DFT results

[rev-vdW-DF2//r2SCAN+rVV10] clean GaN(112̄0) surface, neutral Sb atom on N's site, 1.14 nm² slab cell (remark: r2SCAN+rVV10 missed its lab check; includes a rearrangement of the surface): segregation energy, atomic layer 5 → atomic layer 2 (negative values favor segregation) = -1.30 eV, relative energy of the impurity in the third vs. the fifth atomic layer (negative if the third is more stable) = -0.48 eV